DFT results

Crystal  Symmetry  System  Functional  Remark  Result
H at the Σ3 (111)[1-10] symmetric tilt grain boundary (coherent twin) in fcc Cu  -  interstitial, 1.51 solute atoms per nm²  LAK + Landauer transport  the same calculation in r2SCAN missed its lab check on pure metals' clean boundaries; the solute hardly binds there; the solute's site lies off the boundary plane; may not be converged  ΔRA relative to the clean boundary 0.0304 fΩ m²; area-specific resistance 0.0561 fΩ m²; average reflection probability R 5.89 %; Landauer–Büttiker conductance per unit area 1.050 ×10¹⁵ S/m²
F dopant at the O site of amorphous In-Zn-O with cation ratio In:Zn = 1:3  -  O site with nearest neighbors before doping at 1.93, 2.02, 2.03 Å (Zn) and 2.11 Å (In), E_C − E_F = 0, energies referred to ½F2 and ½O2  HISS  a learned potential made the glass; not checked against measurements; one site in one model  charged-state formation energy (q = +1) -0.32 eV; charged-state formation energy (q = -1) 0.81 eV
rhombohedral aluminum fluoride  -  B at an interstitial site, growth conditions chosen to minimise the dopant's formation energy, B chemical potential 0 eV referenced to the element  r²SCAN with HSE06 band edges  a lower state may be missing; not checked against measurements  energy of formation for net charge +1 with the electron chemical potential at the VBM -0.65 eV; energy of formation for net charge 0 with the electron chemical potential at the VBM 5.56 eV; energy of formation for net charge -1 with the electron chemical potential at the VBM 13.73 eV; energy of formation for net charge -2 with the electron chemical potential at the VBM 24.82 eV; defect formation enthalpy with the Fermi energy at midgap 4.61 eV
reaction in water of the HF2⁻ anion with the silicon nitride model compound Si(NH2)2F-NHSiH3 to break the Si–N bond  -  3 extra explicit H2O, [etchant] = 1 M, associative pathway  ωB97M-V/C-PCM//B3LYP-D4  this method missed its lab check  Gibbs energy ΔG at 25 °C of the third intermediate (an adduct) referenced to infinitely separated reactants 16.0 kJ/mol; ΔG‡ of TS4 (H transfer) measured from the separated reactants at 25 °C 25.7 kJ/mol; ΔG_IM4 relative to the sum of the isolated reactants (adduct, T = 25 °C) 23.0 kJ/mol; ΔG(TS5, Si-N breaking) at 25 °C relative to separated reactants 25.1 kJ/mol; Gibbs free energy change from the separated reactants to the product complex at 25 °C -41.6 kJ/mol
YAG (YAG)  Ia-3d  N at an interstitial site  r2SCAN  this charge state isn't settled  minimum N–O interatomic distance in charge state +3 1.28 Å; minimum N–O interatomic distance in charge state +2 1.36 Å; minimum N–O interatomic distance in charge state 0 1.36 Å; minimum N–O interatomic distance in charge state -1 1.48 Å; minimum N–Al interatomic distance in charge state -3 1.79 Å
the reaction CHNH2* → CHNH* + H* on Al-terminated Al3Ti(110)  -  -  harmonic transition-state theory on r²SCAN+rVV10//rev-vdW-DF2  the same calculation in rev-vdW-DF2 missed its lab check on barriers  log10 of the rate constant of the forward reaction in s⁻¹ at 200 °C 3.7; log10 of the rate constant of the forward reaction in s⁻¹ at 300 °C 5.3; log10 of the rate constant of the forward reaction in s⁻¹ at 400 °C 6.4; base-10 logarithm of the per-site reverse rate constant in s⁻¹ at 300 °C and unit coverages 2.4
single gas-phase pair of neutral Nb and I atoms  -  lowest-energy electronic solution found, vs. two non-interacting atoms  scalar-relativistic LDA  not checked against measurements  pair interaction energy at an interatomic distance of 0.35 Å 8416.0 eV; pair interaction energy at an interatomic distance of 0.4 Å 5774.5 eV; pair interaction energy at an interatomic distance of 0.45 Å 4145.5 eV; pair interaction energy at an interatomic distance of 0.5 Å 3084.6 eV; pair interaction energy at an interatomic distance of 0.6 Å 1776.4 eV; pair interaction energy at an interatomic distance of 0.7 Å 1031.1 eV
otherwise clean Ge0.875Sn0.125(001)-2×1 with its in-plane lattice constant fixed to that of Ge (strain −1.9%)  -  reaction H* + H* → H2(g) (recombinative desorption) at neighbouring atoms of two dimers in one row (Ge-H and Ge-H), lateral cell area of 2.56 nm²  r²SCAN+rVV10  one random arrangement of the alloy  TS distance between the two H atoms that become bonded 0.95 Å; TS bond length of the shorter of the two Ge–H bonds that are cleaved 1.87 Å; R(Ge-H) in the transition-state geometry, longer of the two bonds broken 1.92 Å; lower bound on the TS imaginary frequency 268 cm^-1